First-principles data

hexagonal Ni2Ge (P6_3/mmc), (10-10) surface, 7.0 Å thick film by DFT-PBE => density of states within about 0.2 eV of the Fermi level 0.783 states/eV per atom